First-principles data

Formula; Symmetry; System; Method; Remark; Result
Fe4Se5; Cmcm; -; DFT-PBEsol; not the ground state; "mean density of states in a window of roughly ±0.4 eV centred on EF 1.023 states/eV per atom; electron spin polarization in an energy window around EF -36.64 %; largest atomic spin magnetic moment 2.264 Bohr magnetons"
rhombohedral ordered Mg0.5Zn0.5HfPt2; R-3m; -; vdW-DF-cx; doubtful: it includes the strain energy of another functional's geometry; E_f -0.97 eV per atom
trigonal K2MnO8PbV2; P-3m1; -; DFT-HSE06; -; atomic volume 14.5 Å³ per atom
trigonal ordered Mo0.5W0.5S1.75Te0.25; P3m1; +1.6% axial strain in the [11-20] direction; GFN1-xTB (tight binding); -; harmonic mean of the directional hole effective masses 0.871 m0